formula	case	method	remark	result
O vacancy plus H close to the interface between Al<sub>2</sub>O<sub>3</sub> and the (0001) face of GaN	1.1 Å deep in a-Al<sub>2</sub>O<sub>3</sub> on Ga-face GaN (0001), interface 1	HSE	one site in one model; a metastable level; the passivant doesn't stay bonded at the defect; includes a wider rearrangement of the stack; this method missed its lab check	Fermi level position above the GaN VBM where the stable charge state changes between +3 and +2 2.33 eV; Fermi level position above the GaN VBM where the stable charge state changes between +2 and +1 0.33 eV
gallium vacancy near the interface of SiO<sub>2</sub> with the two polar faces of GaN	0.6 Å into the GaN from interface 1 (Ga-face (0001) GaN against SiO<sub>2</sub>), site bonded to 3 N + 1 O	r²SCAN	one site in one model; a metastable level in HSE06; a nearby site is lower; a lower state of another sort isn't counted; includes a wider rearrangement of the stack; the same calculation in HSE06 missed its lab check	Fermi level position above the GaN VBM where the stable charge state changes between -1 and -2 1.53 eV
vacancy on the Ga site near the interface of HfO<sub>2</sub> and GaN (0001)	interface 2: N-polar GaN(000-1) against HfO<sub>2</sub>, site 4.2 Å into GaN with 4 N neighbours	r²SCAN	one site in one model; the defect moves or rebonds away from this site; includes a wider rearrangement of the stack; the same calculation in HSE06 missed its lab check	Fermi level position above the GaN VBM where the stable charge state changes between +3 and -1 0.73 eV
H_i at the Si<sub>3</sub>N<sub>4</sub>/GaN interface for both polarities of GaN	2.7 Å into amorphous Si<sub>3</sub>N<sub>4</sub> from interface 1, Ga face (0001) of GaN against Si<sub>3</sub>N<sub>4</sub>, bonded to 1 N at charge +2 and to 1 Si at charge -1	HISS	one site in one model; the defect moves or rebonds away from this site; its depth differs with its charge; the same calculation in HSE06 missed its lab check	Fermi level position above the GaN VBM where the stable charge state changes between +1 and -1 3.28 eV
V_Ga near the interface of pseudomorphic Al<sub>0.25</sub>Ga<sub>0.75</sub>N on GaN(0001)	depth 6.2 Å in GaN, interface 1 = Ga-polar (0001) GaN meeting Al<sub>0.25</sub>Ga<sub>0.75</sub>N, 4 N nearest neighbours	r²SCAN	one site in one model; a metastable level in HSE06; a broken-symmetry spin state; the same calculation in HSE06 missed its lab check	Fermi level position above the GaN VBM where the stable charge state changes between +1 and 0 0.06 eV
interstitial H near the interface of Al2SiO5 on GaN(0001)	2.3 Å into the amorphous Al2SiO5 from interface 2, the N face, (000-1), of GaN against Al2SiO5, bonded to 2 O at charge +1, bonded to 1 Al at charge -1	TASK	one site in one model; a metastable level in HSE06; the H stays a proton, with its electrons on the stack's own atoms; the same calculation in HSE06 missed its lab check	Fermi level position above the GaN VBM where the stable charge state changes between 0 and -1 0.58 eV